DFT results

compound, case, method, result
Al(CH3CH(CH2)CH3)I/Al3Sc(111) (Al/Sc termination), -, rev-vdW-DF2, shortest Al-Al bond length at the adsorbate/surface interface 2.63 Å; shortest Al–Sc bond length between adsorbate and surface 3.08 Å; shortest I–Sc bond length between adsorbate and surface 2.97 Å; d(Al–C) in the adsorbate 1.99 Å; maximum C–C bond distance in the adsorbate 1.54 Å; d(Al–I) in the adsorbate 2.73 Å
AlH2(N(CH3)3) adsorbed on Al-terminated γ-TiAl(110), -, rev-vdW-DF2, shortest Al-Al bond length at the adsorbate/surface interface 2.61 Å; shortest Al–Ti bond length between adsorbate and surface 2.65 Å; shortest H–Al bond length between adsorbate and surface 1.82 Å; d(Al–N) in the adsorbate 2.10 Å; d_max(C-N) within the adsorbate 1.49 Å; d(Al–H) in the adsorbate 1.77 Å
Al(iPr-amd)Cl adsorbed on Al-terminated θ-CuAl2(001), "iPr-amd: N,N'-diisopropylacetamidinate", rev-vdW-DF2, shortest Al-Al bond length at the adsorbate/surface interface 2.53 Å; shortest C–Al bond length between adsorbate and surface 2.09 Å; shortest N–Al bond length between adsorbate and surface 2.01 Å; d(Al–C) in the adsorbate 2.50 Å; maximum C–C bond distance in the adsorbate 1.53 Å; d(Al–N) in the adsorbate 1.96 Å
AlH2Cl adsorbed on Al-terminated Al3Ta(110), -, rev-vdW-DF2, shortest Al-Al bond length at the adsorbate/surface interface 2.62 Å; shortest Al–Ta bond length between adsorbate and surface 2.73 Å; shortest H–Al bond length between adsorbate and surface 1.76 Å; d(Al–Cl) in the adsorbate 2.15 Å; d(Al–H) in the adsorbate 1.78 Å
Al(C2H5)2Cp adsorbed on Al-terminated RuAl(100), -, rev-vdW-DF2, shortest Al-Al bond length at the adsorbate/surface interface 2.50 Å; shortest Al–Ru bond length between adsorbate and surface 2.74 Å; shortest C–Al bond length between adsorbate and surface 2.11 Å; d_max(Al-C) within the adsorbate 2.34 Å; maximum C–C bond distance in the adsorbate 1.58 Å
AlH2Cl on the Al-terminated (110) surface of Al3Ti, -, rev-vdW-DF2, shortest Al-Al bond length at the adsorbate/surface interface 2.63 Å; shortest Al–Ti bond length between adsorbate and surface 2.71 Å; shortest H–Al bond length between adsorbate and surface 1.74 Å; d(Al–Cl) in the adsorbate 2.15 Å; d(Al–H) in the adsorbate 1.80 Å